Computed values

formula; symmetry; system; method; remark; result; expt.
Mg3Y; No. 221; -; r²SCAN; doubtful; density of states N(E) averaged over approximately E_F ± 0.4 eV 0.717 states/eV per atom; -
MgPb2SSe2 (11-20); No. 156; 10.2 Å thick layer; sX-LDA; -; computed bandgap 1.6 eV; -
Ru2NiCuAl4; Pmmm; -; PBEsol; -; average volume per atom 13 Å3/atom; -
La3NOS2 (110); No. 12; 7.8 Å thick layer; HSE06; -; CBM depth below vacuum 1.6 eV; -
D019 WCo3; -; Zn dopant on a W site (Zn_W), Zn doping level: 25%; PBEsol; -; "lattice parameter a 5.045 Å; lattice parameter c 4.043 Å; average of the 12 shortest interatomic distances from the doping site 2.520 Å; relative change in mean atomic volume -0.077 %"; -
InAuCuBi (11-20); No. 156; 6.5 Å thick layer; PBEsol; -; surface energy per unit area 0.8 J m⁻²; -
Pa3P4; No. 220; neutral missing Pa atom (v_Pa), 28-atom supercell; PBEsol; -; density of states N(E) averaged over approximately E_F ± 0.4 eV 1.106 states/eV per atom; -
La2Rh4ZnGa3; No. 115; Li dopant on a Zn site (Li_Zn), on 1 of 4 sublattice sites; PBEsol; -; density of states N(E) averaged over approximately E_F ± 0.4 eV 0.485 states/eV per atom; -
Cd2SeTe; Cm; As substituting for Te (site 3 of 4), 25% As; r²SCAN+D3(BJ); -; "computed largest gap near E_F 0.530 eV; computed HOMO-LUMO energy gap ΔE_HL 0.000 eV"; -
Hf2VTa2C5; No. 8; -; optB88-vdW; -; density of states N(E) averaged over approximately E_F ± 0.4 eV 0.327 states/eV per atom; -
La3Cu; Imm2; neutral Cu vacancy, 36-atom cell; HSE06; -; density of states N(E) averaged over approximately E_F ± 0.4 eV 0.912 states/eV per atom; -
ordered MoS0.5Te1.5; No. 187; neutral S on the Mo site (S_Mo) (site 2 of 3), 36-atom supercell; LDA; -; largest single-site spin moment (m_max) 0.000 μB; -
La6CoZn2; No. 189; Cd dopant on a Zn site (Cd_Zn), on 1 of 6 sublattice sites; PBEsol; -; density of states N(E) averaged over approximately E_F ± 0.4 eV 1.177 states/eV per atom; -
ordered Sr0.25Ca0.75Ag; No. 123; -; PBEsol; -; average volume per atom 25 Å3/atom; -
Sc4SiSe3 (100); No. 139; 13.5 Å thick layer; HSE06; -; density of states N(E) averaged over approximately E_F ± 0.2 eV 0.371 states/eV per atom; -
NaAsS2; C2/c; -; HSE06; -; "lattice parameter a 7.887 Å; unit-cell edge length b 8.418 Å; lattice parameter c 6.481 Å; theoretical density 2.950 g/cm^3; mean nearest-neighbour distance 2.403 Å; cell angle beta (conventional cell) 122.0 deg"; NaAsS2 (monoclinic, P21/c): density 2.86 g/cm³ (directly measured density)
ZrMoS2Te2; No. 8; two-dimensional (2D) nanosheet, 2L; HSE06+D3(BJ); doubtful; work function Φ 6.0 eV; -
V3Ru2Fe2; -; (0001) film, about 12 Å thick (on the ordered crystal's own axes), with Ni for the outermost Fe; r²SCAN; -; largest single-site spin moment (m_max) 2.689 μB; -
Mg3RhAg2; P4/mmm; (110) surface, 11.2 Å film; r²SCAN+SOC; -; surface energy per unit area 1.2 J m⁻²; -
VCoGe (100); No. 62; 8.9 Å thick layer; PBEsol; -; computed bandgap 0.0 eV; -
germanium-III; -; -; r²SCAN; -; "lattice parameter a 5.943 Å; lattice parameter c 7.127 Å"; a = 5.93, c = 6.98 Å (γ-Ge, tetragonal, decompressed from β-Ge)
ZrTi3Ge2; I4mm; (100) surface, 3.7 Å film; HSE06; doubtful: it includes the strain energy of another functional's geometry; surface energy per unit area 2.1 J m⁻²; -
Ta5Mo2; C2/m; (001) surface, 14.3 Å film; r²SCAN+SOC; -; work function Φ 3.8 eV; -
Sr2In2Al; No. 12; -; r²SCAN; -; density of states N(E) averaged over approximately E_F ± 0.2 eV 0.439 states/eV per atom; -
HgSbAs (11-20); No. 156; 21.8 Å thick layer; HSE06; doubtful: it includes the strain energy of another functional's geometry; surface energy per unit area 0.1 J m⁻²; -
Fe3PtNi4; No. 166; neutral Pt on the Fe site (Pt_Fe), 32-atom supercell; r²SCAN; -; "density of states N(E) averaged over approximately E_F ± 0.4 eV 0.788 states/eV per atom; spin polarisation in the vicinity of the Fermi level -66.26 %; largest single-site spin moment (m_max) 3.115 μB"; -
Ni7Cu2; No. 189; -; PBEsol; -; "density of states N(E) averaged over approximately E_F ± 0.2 eV 1.630 states/eV per atom; spin polarisation in the vicinity of the Fermi level -76.64 %; isotropic shear modulus μ (Hill approximation) 65.28 GPa; isotropic Young's modulus in the Voigt–Reuss–Hill (VRH) scheme 177.5 GPa; elastic stiffness c11 335.5 GPa; elastic stiffness c12 178.1 GPa"; -
CaNbSi2O7; No. 5; neutral interstitial F (F_i), 33-atom supercell; HSE06; -; density of states N(E) averaged over approximately E_F ± 0.4 eV 0.244 states/eV per atom; -
Sc4HfTiO10; No. 8; Cd dopant on a Sc site (Cd_Sc) (site 1 of 4), on 1 of 12 sublattice sites; r²SCAN; -; "total spin moment per cell 1 μB; largest single-site spin moment (m_max) 0.485 μB"; -
AgCrTe2 (11-20); No. 166; 7.9 Å thick layer; LDA; -; net magnetization 0.8 μB per atom; -
Sr6Se2Te3S; No. 8; -; LDA; doubtful: it includes the strain energy of another functional's geometry; formation energy referenced to the P-3m1 phases of Sr3SeTe2 and Sr3SeS2 18.59 meV/atom; -
Ti2Al2Hf2C5; R-3m; neutral Ti vacancy, 33-atom cell; r²SCAN; -; density of states N(E) averaged over approximately E_F ± 0.4 eV 0.159 states/eV per atom; -